Computed values

PBEsol+SOC gives the neutral Vac(C) defect (3-fold site) in PbC4O4 (lead(II) squarate) (space group No. 141) (36-atom cell) a total spin moment per cell of 2 μB, a largest single-site spin moment (m_max) of 0.756 μB and a magnitude of the largest atomic orbital magnetic moment of 0.002 μB.
r²SCAN+rVV10 predicts that the Bi(Te) defect (next to 1 Ag and 3 Mn) in NaAgMnTe2 (space group No. 156) (1 in 12) (remark: not the ground state) has a total spin moment per cell of 29 μB and a largest single-site spin moment (m_max) of 4.535 μB.
r2SCAN gives a neutral F interstitial in SrCrF5 (space group C2/c) (28-atom cell) a total spin moment per cell of 11 μB and a largest single-site spin moment (m_max) of 2.491 μB.
PBEsol gives the Eu(La) defect in delafossite LaCuO2 (6.25% Eu) a total spin moment per cell of 6 μB and a largest single-site spin moment (m_max) of 6.177 μB.
rVV10 predicts that the Sb(Te) defect (site 2 of 2) in BiTe2Br4 (space group No. 2) (1 in 8) has a total spin moment per cell of 1 μB and a largest single-site spin moment (m_max) of 0.256 μB.
LDA gives the neutral Sr(Tl) defect (site 2 of 2) in SrTl2SnCl6 (space group No. 146) (30-atom cell) a total spin moment per cell of 1 μB and a largest single-site spin moment (m_max) of 0.210 μB.
r2SCAN predicts that the Pt(Co) defect (next to 9 Co and 3 Mo) in MoCo5 (space group No. 189) (1 in 30) (remark: doubtful: two programs disagree under PBEsol) has a total spin moment per cell of 39.15 μB.
r²SCAN+D3(BJ) gives Nb substituting for Ti in TiSnS2Se2 (space group P-3m1) (1 in 4) (remark: doubtful) a total spin moment per cell of 1 μB and a largest single-site spin moment (m_max) of 0.435 μB.
PBEsol predicts that the Br(Se) defect (6-fold site) in CsCuZrSe3 (space group No. 63) (1 in 18) (remark: doubtful) has a total spin moment per cell of 0.310 μB and a largest single-site spin moment (m_max) of 0.061 μB.
r2SCAN predicts that a neutral Sr vacancy in SrIn2N2 (space group P63/mmc) (40-atom cell) (remark: doubtful: the moment doesn't fit the electron count, so bands are partly filled on this k-mesh) has a total spin moment per cell of 1.125 μB and a largest single-site spin moment (m_max) of 0.089 μB.
rVV10 gives a neutral P interstitial in AlPS4 (space group C2/m) (48-atom cell) (remark: doubtful: the cell isn't fully relaxed) a total spin moment per cell of 1 μB and a largest single-site spin moment (m_max) of 0.232 μB.
PBEsol predicts that the neutral Ga(Sb) defect (site 1 of 4) in Ga2AlSb3 (space group No. 25) (24-atom cell) (remark: doubtful) has a total spin moment per cell of 0.419 μB and a largest single-site spin moment (m_max) of 0.053 μB.